| Formula | Symmetry | Functional | V/N [Å^3/atom] |
|---|---|---|---|
| Sc2RhIn | P4/mmm, no. 123 | r²SCAN | 19.6 |
| LiCuNp2O2Se2 | P-4m2, no. 115 | r²SCAN | 17.3 |
| K2BaBr6 | P-1, no. 2 | r2SCAN+rVV10 | 33.8 |
| UIrPt4 | F-43m, no. 216 | r²SCAN | 17.2 |